According to r²SCAN+rVV10, the band of the torsion of OH bonded to Si (one mode per cell) at the reacting site after the step O-HfBr3* + H → O-HfBr2* + HBr (earlier: HfBr4 binds at O-H and loses Br as HBr) on low-cristobalite SiO₂(101) (single-silanol coverage: 4.9 nm⁻²) (cell covering 1.6 square nanometres) (remark: such values missed their lab check in r2SCAN+rVV10; the product may have lower forms) has a harmonic wavenumber of 521 cm-1 and a harmonic band position after H → D exchange of 375 cm-1.